B3LYP-D4/C-PCM run on transition state in the aqueous cleavage of the In-O bond of In(OH)2(H2O)-OSn(OH)3 (a cluster model of an oxide of In, Ga, Zn or Sn, such as IGZO or ITO) by OH⁻, 3 further explicit waters, etchant at 1 mol/L, hydrolysis; at this point: In-O breaks and H transfer finished: In-O distance (bond to the leaving group) = 3.053 Å, magnitude of the imaginary frequency = 45 cm-1